DFT results

DyAsO4 (I41/amd), (110) face, film 5.0 angstroms in thickness / HSE06 hybrid DFT / E_vac − E_VBM: 8.8 eV
ordered Hf3.5Zr0.5CN (C2) / MACE-MPA-0 (machine-learned potential) / E_f: -1.0 eV/atom
Hf4SnSe9Te (Cm), neutral Sn on the Hf site (Sn_Hf) (site 1 of 4), supercell size: 30 atoms, reference: pure elements / vdW-DF-cx (remark: doubtful: it includes the strain energy of another functional's geometry) / defect formation enthalpy ΔHf: 3.3 eV
bixbyite In2O3 (Ia-3), In-site Y (Y_In) (site 2 of 2), 1/16 substitution / SevenNet-0 (machine-learned potential) / substitutional energy: -4.8 eV
Ag2Zn3Ga2 (C2/m) / DFT (PBEsol) (remark: doubtful: it relaxed to a cell whose proportions differ from the given one's by over 8%) / V/N: 16 Å^3/atom
Ag3Cu4 (R-3m) / MACE-MPA-0 (machine-learned potential) / GH: 33.21 GPa / Young's modulus E in the Hill approximation: 90.16 GPa / elastic stiffness coefficient c11: 168.1 GPa / elastic stiffness coefficient c12: 86.34 GPa / elastic stiffness coefficient c13: 68.49 GPa / elastic stiffness coefficient c33: 166.8 GPa
AuHf (P4/nmm), neutral H interstitial (H_i), supercell size: 32 atoms / vdW-DF-cx / electronic DOS in a window of about ±0.4 eV centered on the Fermi energy: 0.464 states/eV per atom
SrSbO2Cl (P21/m) / SevenNet-0 (machine-learned potential) / V/N: 22 Å^3/atom
Sr2OPo (P4/nmm), (100) face, film 9.6 angstroms in thickness / HISS / E_vac − E_VBM: 4.1 eV
TaRh2 (Cmmm), (010) surface, 6.0 Å film / optB88-vdW / work function φ: 4.6 eV
NbTi3O8 (Pmm2), O-site F (F_O) (site 2 of 6), 1/16 substitution / r2SCAN meta-GGA / electronic DOS in a window of about ±0.4 eV centered on the Fermi energy: 0.582 states/eV per atom
Al6BP7 (R3m), neutral P vacancy (site 6 of 7), 42-atom cell / HSE06 hybrid DFT / calculated widest DOS gap near the Fermi level EF: 1.127 eV / calculated gap between the highest occupied and lowest unoccupied levels: 0.278 eV / net spin magnetic moment per cell: 1 Bohr magnetons / largest local spin magnetic moment μ_spin: 0.219 Bohr magnetons
LaPd2Sb2 (P4/nmm), (100) face, film 7.0 angstroms in thickness / DFT (PBEsol) (remark: doubtful) / electronic DOS in a window of about ±0.2 eV centered on the Fermi energy: 0.521 states/eV per atom
Nb3W4Mo4 (C2/m), (100) face, film 14.3 angstroms in thickness / vdW-DF2 (remark: doubtful: it includes the strain energy of another functional's geometry) / surface energy γ: 2.8 J m⁻²
beta-ZnMoO4, Mo-site Sb (Sb_Mo), 1/4 substitution / rVV10 / net spin magnetic moment per cell: 0.992 Bohr magnetons / largest local spin magnetic moment μ_spin: 0.161 Bohr magnetons
CaPdF4 (I4/mcm), Sc substituting for Ca, 1 in 4 / r2SCAN meta-GGA / substitutional energy: -0.4 eV